the reaction cyclo[C(CH3)(SiI2)CHCHCHCH]* → cyclo[C(CH3)(SiI)CHCHCHCH]* + I* on Si-terminated PtSi(011) (axes b < a < c)
functional: optB88-vdW//rev-vdW-DF2
remark: not checked against measurements
Δ_rE for separately adsorbed species: -0.08 eV

otherwise pristine Si(001)-2×1 surface except for one C atom located just underneath the site, reaction H* + H* → H2(g) (recombinative desorption) at neighbouring atoms of two dimers in one row (Si-H and Si-H), in-plane supercell area 2.36 nm²
functional: rev-vdW-DF2//r2SCAN+rVV10
remark: not checked against measurements; a bare dimer is flat rather than buckled in some state; a state with two lone dangling bonds may have a lower, spin-polarized form
net reaction energy to the desorbed, separated products: 2.07 eV
ΔE(ads. products), pre-desorption reaction energy: 2.03 eV
energy cost of desorbing the gaseous product from the surface: 0.04 eV

diamond-cubic Ge, S–O complex (S_Ge–O_i), at the measured lattice, charge 0, C1 symmetry, local vibrational mode: the 3rd highest of 4, mainly a stretch of Ge-S
functional: HSE06
harmonic frequency calculated in the 64-atom host supercell with one k-point: 357 1/cm

W on Ga's site with added H near the interface of amorphous HfO2 on amorphous InGa3Zn2O8, 5.8 Å into the amorphous InGa3Zn2O8 from interface 1
functional: HSE06
remark: one site in one model; includes a wider rearrangement of the stack; not checked against measurements
DFT reaction energy of passivation against H2 molecules, E_F at mid-gap in amorphous InGa3Zn2O8 (negative values exothermic): -1.74 eV

Nb(CH3)Cl(ads) → NbCl(ads) + CH3(ads) on NbSi2(10-12) with Si termination
functional: rev-vdW-DF2
d(Nb–C) at the transition state for the bond being cleaved: 3.50 Å
transition-state imaginary-mode wavenumber with immobile slab atoms, sign dropped: 112 1/cm
net adsorbate charge at the transition state from Bader analysis: 0.10 e
ΔZPE‡ (forward): -0.02 eV

O-site N dopant in amorphous InGaZnO (In/Ga/Zn = 2/1/3), site: O, original coordination: 2 Zn (1.88, 1.92 Å) + 1 In (2.04 Å), Fermi level: CBM, reference states: ½N2 and ½O2
functional: HSE06 (relaxed in HSE06)
remark: a learned potential made the glass; not checked against measurements, and a related check on crystals missed; one site in one model; includes a lasting rearrangement of the glass
E_f (q = +1): 4.34 eV

pristine Au(111) surface, etch step CHF3(g) → CHF2 (on 1 Au) + F (on 2 Au) (CHF3 breaking its C-F bond), 1.16 nm² slab cell
functional: r2SCAN+rVV10
remark: a structure isn't fully relaxed
ZPE correction to the activation energy from the adsorbed state: -0.09 eV
ZPVE correction to the saddle-point energy relative to isolated reactants: -0.09 eV

alpha-Al2O3 (No. 167), Nb substitutional on Al, charge state +2
functional: r²SCAN
remark: such values missed their lab check
average change in oxygen 1s binding energy from its perfect-crystal value for 3 atoms 1.9 Å from the defect center (initial-state approximation): 2.15 eV
average change in oxygen 1s binding energy from its perfect-crystal value for 3 atoms 2.1 Å from the defect center (initial-state approximation): 1.59 eV
average change in oxygen 1s binding energy from its perfect-crystal value for 3 atoms 3.2 Å from the defect center (initial-state approximation): 0.88 eV

the gas-phase dissociative electron attachment e⁻ + AsS → As + S⁻
functional: r2SCAN-D4//ωB97X-D3(BJ)
remark: not checked against measurements
reaction threshold energy from thermochemistry at 0 K: 1.98 eV

gaseous HfI4, name: hafnium tetraiodide
functional: ωB97M-V//ωB97X-D3(BJ)
remark: not checked against measurements
vertical IP: 9.57 eV
AIE: 9.35 eV
AEA: 1.74 eV

loss of one H atom from adsorbed CHCHCHCHCH to the Ru(0001) surface, leaving CHCHCHCHC* and H*
functional: harmonic transition-state theory on r2SCAN+rVV10//rev-vdW-DF2
remark: the same calculation in rev-vdW-DF2 missed its lab check on barriers
log10 k_fwd (s⁻¹) at 200 °C: 12.4
log10 k_fwd (s⁻¹) at 300 °C: 12.5
log10 k_fwd (s⁻¹) at 400 °C: 12.7
base-10 logarithm of the per-site reverse rate constant in s⁻¹ at 300 °C and unit coverages: 7.4

dicobalt hexacarbonyl tert-butylacetylene adsorbed on α-cristobalite SiO2(101) with 2.4 OSiMe3 and 2.4 OH per nm², molecular adsorption, coverage 0.61 nm⁻²
functional: ωB97M-V//r2SCAN+rVV10
remark: not checked against measurements; one of several forms of this termination
adsorption energy E_ads (negative = exothermic): -0.75 eV

pristine Ir(111), reaction HfCl4 → HfCl3* + Cl*, in-plane cell area 1.02 nm²
functional: r2SCAN+rVV10
remark: not checked against measurements
ΔE, separated reactants → adsorbed products: -1.88 eV

V_O defect in the interface region of a-HfO2 on a-Al2O3, at a depth of 1.7 Å in amorphous HfO2 from interface 2, with 1 Al and 2 Hf nearest neighbors
functional: r²SCAN
remark: one site in one model; includes a wider rearrangement of the stack; the carrier is trapped on other atoms nearby; not converged with the cell's size; a lower structure may be missing; the same calculation in HSE06 missed its lab check
defect effective U parameter centered on charge state +1: 0.82 eV

oxygen vacancy containing two hydrogen atoms, low-density amorphous InGaZnO4, 5.53 g/cc, per-site values, averaged
functional: r2SCAN + transition-state theory
remark: a learned potential made the glass; not checked against measurements
log10 rate constant (s⁻¹) for the lowest-barrier conversion of two metal-bound H into one metal-bound H and a hydroxyl, q = 0, T = 100 °C: -5.8
log10 rate constant (s⁻¹) for the lowest-barrier conversion of two metal-bound H into one metal-bound H and a hydroxyl, q = 0, T = 250 °C: -0.4
log10 rate constant (s⁻¹) for the lowest-barrier conversion of two metal-bound H into one metal-bound H and a hydroxyl, q = 0, T = 400 °C: 2.7

transition state of the gas-phase silylation Co(acac)2 + SiH4 → Co(SiH3)(acac) + Hacac, quartet path; Hacac: acetylacetone (enol), acac: acetylacetonate
functional: ωB97X-D3(BJ)
r_Co–O (breaking bond): 1.97 Å
Mayer bond order of the breaking Co–O bond: 0.55
r_H–Si (breaking bond): 1.89 Å
Mayer bond order of the breaking H–Si bond: 0.37
d(Co–Si) of the forming bond: 2.51 Å
Mayer bond index for the forming Co-Si bond: 0.60

dissociative electron ionisation of an isolated SiH3(OCH2CF3) molecule giving neutral SiH2(OCH2CF3), H⁺ and 2 outgoing electrons
functional: ωB97M-V//ωB97X-D3(BJ)
remark: not checked against measurements
reaction threshold energy from thermochemistry at 0 K: 17.40 eV

reaction HI* → H* + I* on Si-terminated HfSi(210) (axes b < c < a)
functional: r2SCAN+rVV10//rev-vdW-DF2
remark: the same calculation in rev-vdW-DF2 missed its lab check; the saddle is mainly another motion than the bond's breaking
activation energy from the adsorbed reactant: 0.12 eV
E_TS − E(gas-phase reactant): -0.66 eV

hexagonal La2O3 (No. 164), oxygen divacancy (V_O–V_O), charge -3, spin 3/2, on the O site with 4 La at a mean 2.39 Å and the O site with 4 La at a mean 2.39 Å, about C2h symmetry, nucleus: La with 5 O at 2.40 to 2.90 Å, with the most spin, mean of 2 alike
functional: r2SCAN on HSE06 geometries
remark: the ground state is unsure
Voronoi spin population of the atom: 0.585 electrons

pristine Cu(111), reaction C11H19O2* + H2O → Hthd + OH* at a full inhibitor layer of 2,2,6,6-tetramethyl-3,5-heptanedione (enol) (bound by Hthd → C11H19O2* + ½ H2; 1.3 per nm²), in-plane cell area 1.48 nm²
functional: optB88-vdW//r2SCAN+rVV10
remark: r2SCAN+rVV10 missed its lab check on layers' densities and losses
E_TS relative to the separated reactants: -0.38 eV
ΔE, separated reactants → adsorbed products: -0.41 eV
energy of the separated products relative to the separated reactants: 0.68 eV
reaction energy for desorption of the gaseous product: 1.09 eV

bare Mo(110) surface, surface Mo atom (bonded to 10 Mo, and to Si of the adsorbate; level with the adsorbate-free surface's top heavy atom; one of 4 alike) beside reacted SiCl2 (split into Si (on Mo) and 2 × Cl (on Mo)), adsorbed at an areal density of 0.89/nm²
functional: r2SCAN on r2SCAN+rVV10 geometries
remark: other products may be lower
Bader charge on Mo in the ground state: -0.04 e
net Bader charge of the core-ionized molybdenum atom, core-hole charge included: -0.52 e
peak-to-peak variation of the initial-state molybdenum 3d5/2 shift among like atoms: 0.25 eV

gas-phase dissociation InMe2(NHMe)⁻ → InMe2⁻ + NHMe
functional: ωB97M-V//ωB97X-D3(BJ)
remark: not checked against measurements
fragmentation energy at 0 K: 1.91 eV

hydroxylated m-ZrO2(-111) with 4.5 bridging OH/nm², reaction C4H10O3P* + H2O → BuPO3H2 + OH* at a full inhibitor layer of butylphosphonic acid (bound by BuPO3H2 + OH* → PC4H10O3* + H2O; 4.5 per nm²), in-plane cell area 1.33 nm²
functional: HSE06-D3(BJ)//r2SCAN+rVV10
remark: r2SCAN+rVV10 missed its lab check on layers' densities and losses; the reference surface relaxed to a lower form
ΔE, separated reactants → adsorbed products: 0.46 eV

unsupported MgO(100) film (NaCl structure, Fm-3m, 5 cation layers), zero adsorbate coverage
functional: LDA on r2SCAN+rVV10 geometries
remark: not checked against measurements
E_surf (mean of both faces): 1.20 J m⁻²
energy relative to the bulk rock salt (Fm-3m) phase: 262.0 meV per cation
magnitude of the vacuum-level step across the film: 0.00 eV